## SiMe3Cl adsorbed on TiN(111), with a full layer of O in the places of the next N, coverage 1.08 per nm², intact
r²SCAN+rVV10 results
remark: an idealized termination
shortest adsorbate-surface Cl(ads)···Ti(surf) contact (non-bonded): 4.13 Å

## a shorted capacitor of polar (Pca21) HfO2 (001) between W-ended WN(0001) electrodes, 8 cation planes thick, NiAs-type WN strained to fit the film, abrupt single-domain model, polarization counted from cubic fluorite, at the interface that the polarization points away from
r²SCAN+rVV10 results
remark: not checked against measurements; the electrode is strained by up to 6.7%
area-normalised count of contacts from film oxygen to electrode tungsten: 22.9 per nm²
smallest interatomic separation between film-side O and electrode-side W: 2.09 Å
average contact length d_avg from oxygen in the film to tungsten in the electrode: 2.20 Å
area-normalised count of contacts from film hafnium to electrode tungsten: 26.7 per nm²
smallest interatomic separation between film-side Hf and electrode-side W: 2.92 Å
average contact length d_avg from hafnium in the film to tungsten in the electrode: 3.36 Å

## a-Al2O3 with a surface OH coverage of 7.2 per nm², reaction O-H* + Ru(EtCp)(NC4H4) → O-Ru(NC4H4)* + EtCpH (Ru(EtCp)(NC4H4) = (ethylcyclopentadienyl)(pyrrolyl)ruthenium), surface cell area 1.11 nm², p = 10 Pa
transition-state theory on ωB97M-V//r²SCAN+rVV10 results
remark: r2SCAN+rVV10 missed its lab check on sticking probabilities; a lower path may exist; one patch of a glass that a learned potential made; the slab has a lower form; with estimated vibrations
common logarithm of the forward reaction rate coefficient (per second, from the adsorbed state) at 250 °C: -13.5

## bare Ru(0001), reaction [C4H9S]* + AlMe2(OiPr) → Me* + [C4H9S]AlMe(OiPr) (AlMe2(OiPr) = isopropoxodimethylaluminium) at a full inhibitor layer of butanethiol (bound by BuSH → C4H9S* + ½ H2; 5.7 per nm²), 1.57 nm² cell
rev-vdW-DF2//r²SCAN+rVV10 results
remark: not checked against measurements
E(separated products) − E(separated reactants): 1.61 eV

## MgPd2 in Pnma, r2SCAN-relaxed structure, b < a < c
LAK + Boltzmann transport with a constant mean free path results
remark: not checked against measurements
transverse ordinary magnetoresistance Δρ/ρ_0 (three-axis mean, B × mean free path = 100 T·nm): 2.7 %
transverse ordinary magnetoresistance Δρ/ρ_0 (three-axis mean, B × mean free path = 1000 T·nm): 53 %
longitudinal orbital MR ratio [ρ(B) − ρ(0)]/ρ(0) at Bℓ = 100 T nm, three-axis mean: 1.1 %
longitudinal orbital MR ratio [ρ(B) − ρ(0)]/ρ(0) at Bℓ = 1000 T nm, three-axis mean: 15 %

## loss of one F atom from adsorbed SiHF2 to the Ir(211) surface, leaving SiHF* and F*
RPBE//rev-vdW-DF2 results
remark: not checked against measurements
energy of reaction with all species adsorbed separately: 0.41 eV

## gaseous HfOCl, name: chlorooxohafnium
binary-encounter-Bethe (BEB) theory on Hartree-Fock orbitals with an ωB97M-V threshold results
remark: not checked against measurements; Hartree-Fock's electronic state may differ from DFT's
maximum total electron ionization cross section σ_max: 8.87 Å²
position of the maximum in the electron ionisation cross-section: 72 eV

## NbOI2-type NbOBr2 monolayer, at +4% strain along the metal-oxygen chain axis with the other axis held, relaxed from a polar start
r²SCAN+rVV10 results
remark: not checked against measurements
calculated E_gap: 1.42 eV

## aqueous equilibrium [SiF3(OH)2]⁻ + HF ⇌ [SiF4(OH)(H2O)]⁻
PBE0-D3(BJ)/SMD//B3LYP-D4 with 12 explicit outer waters results
remark: not checked against measurements, and ωB97M-V/SMD's mean absolute error on binding constants is 1.8 log units
log K at 25 °C: 2.0

## 3C-SiC in F-43m, Sr on C's site
HSE06 hybrid DFT results
remark: not converged with the cell's size; a charge may not be stable
transition level ε(3+/2+) measured from the VBM: 0.89 eV
transition level ε(3+/2+) measured down from the CBM: 1.34 eV

## perovskite CaTiO3 with 2 Y for Ca and 2 Al for Ti in 8 formula units, one quasi-random cell, stress-free, space group P1, pseudocubic axes a ≤ b ≤ c, single domain at 0 K and fixed strain
r²SCAN+rVV10 with PBEsol's Born charges and ε∞ results
remark: this method missed its lab check; the perovskite cell's tilts and polarity may come from its cation order; the cell is polar, so this may be a frozen ferroelectric's response; r2SCAN+rVV10 overestimates undoped CaTiO3's permittivity
mean static relative permittivity: 66.1
a-axis static dielectric constant: 71.2
ε_b(0): 61.5
static dielectric tensor component ε_cc: 65.7

## uncovered (110) face of molybdenum, surface Mo atom (bonded to 10 Mo, and to Ru of the adsorbate; 0.1 Å above the adsorbate-free surface's top heavy atom; one of 4 alike) beside the adsorbed product of the step RuCp2 → Ru(C5H5)* + C5H5*, coverage 0.89 × 10¹⁴ cm⁻²
RPBE ΔSCF on r²SCAN+rVV10 geometries results
remark: its lab check passed, but had no case like this; the product may have lower forms
Mo 3d5/2 core-level binding energy relative to E_F (calibrated against one experimental peak): 227.78 eV
ΔBE(Mo 3d5/2) vs. the substrate peak: -0.11 eV

## gaseous Te(SiMe3)F, name: fluoro(trimethylsilyl)tellurium
binary-encounter-Bethe (BEB) theory on Hartree-Fock orbitals with an ωB97M-V threshold results
remark: not checked against measurements
maximum total electron ionization cross section σ_max: 17.2 Å²
position of the maximum in the electron ionisation cross-section: 70 eV

## bixbyite indium(III) oxide, Ti dopant on an In site (TiIn), 1 × 10²⁰ cm⁻³ defects in the +1 charge state on C2 indium sites, excluding phonon scattering by free carriers
r²SCAN + T-matrix and Boltzmann transport results
remark: this method missed its lab check on dopants that give free carriers
average defect scattering rate of 0.5 THz phonons from mass contrast alone: 0.0052 ns⁻¹
average defect scattering rate of 1 THz phonons from mass contrast alone: 0.080 ns⁻¹
average defect scattering rate of 1.5 THz phonons from mass contrast alone: 0.39 ns⁻¹
average defect scattering rate of 2 THz phonons from mass contrast alone: 1.2 ns⁻¹
average defect scattering rate of 3 THz phonons from mass contrast alone: 6.4 ns⁻¹
average defect scattering rate of 4 THz phonons from mass contrast alone: 25 ns⁻¹

## gas-phase dissociative electron attachment e⁻ + SiMeEt → SiMe⁻ + C2H5
B2GP-PLYP-D3(BJ)//ωB97X-D3(BJ) results
remark: not checked against measurements
reaction threshold energy from thermochemistry at 0 K: 2.16 eV

## an extra Be atom in amorphous Si3N4, charge +1, Fermi level at mid-gap, mean over cells' lowest sites
PBEsol on r²SCAN geometries results
remark: not checked against measurements; a learned potential made the glass; the guest binds to a flaw of the glass in some cells; charge or spin leaves the guest in some cells
solution energy with respect to elemental bulk Be: -0.28 eV
solution energy relative to a free Be atom: -4.26 eV